Simulation summary

- Hg$_3$S$_2$Te (C2, no. 5), P1 ordering, 13% unlike pairs: PBEsol0 (remark: doubtful: it includes the strain energy of another functional's geometry) E − E(C2 order, 27% unlike pairs) -3.660 meV/atom